Calculated properties

We ran r²SCAN on TaPd [P4/nmm] and found that its ρph(300 K) in the ab plane is 12.11 uOhm cm, its c-axis electron-phonon resistivity at room temperature is 25.35 uOhm cm, its e-ph coupling constant is 0.352 and its electron mean free path at room temperature is 9.174 nm. When tetragonal Be4SeTe3 [P-4m2, no. 115] (at 6 GPa) is calculated with LDA (VWN), the theoretical smallest direct gap is 1.625 eV. When hexagonal La2Ni3Ge [P-6m2, no. 187] is calculated with HSE06, the bulk modulus K is 89 GPa. We ran HSE06 on LuCuO2 [P63/mmc] and found that its average volume per atom is 14.7 A^3/atom. When Y3Fe2Zn [P4/mmm] is calculated with HSE06, the theoretical band gap is 0.00 eV. We ran r2SCAN+rVV10 on 2H-WTe2 (uniaxial strain ε = +0.8% along [0001]) and found that its average volume per atom is 25.9 A^3/atom. When L10 VRh is calculated with HISS+SOC (remark: without LO-TO splitting), the ω_max(Γ) is 281 cm^-1. When tetragonal TiIn3 [I4/mmm, no. 139] is calculated with HSE06, the elastic modulus C13 is 44.68 GPa, the elastic modulus C33 is 142.9 GPa, the elastic modulus C44 is 43.01 GPa, the Poisson's ratio (Voigt–Reuss–Hill average) is 0.268, the longitudinal wave velocity of the polycrystalline aggregate is 4.320 km s⁻¹ and the polycrystalline shear wave velocity is 2.433 km s⁻¹. We ran MACE-MPA-0 (machine-learned potential) on cubic Bi3AlO [Pm-3m, no. 221] and found that its bulk modulus K is 73 GPa. When orthorhombic SnGe4Pb [Imm2, no. 44] (at 3 GPa) is calculated with PBEsol, the average volume per atom is 26.2 A^3/atom. When Sr4CaTe5 [I4/mmm] is calculated with HSE06, the theoretical band gap is 2.43 eV. When hexagonal Ti4ZnInO2 [P-6m2, no. 187] (+1.2% biaxial strain parallel to (10-10)) is calculated with r²SCAN, the cell length c is 13.94 Å, the volumetric mass density is 6.086 g/cm^3, the mean distance to the closest neighbouring atom is 2.295 Å, the minimum distance from Zn to its nearest neighbors is 2.787 Å, the maximum distance from Zn to its first-shell neighbors is 3.052 Å and the strain perpendicular to the (10-10) plane is -0.925 %.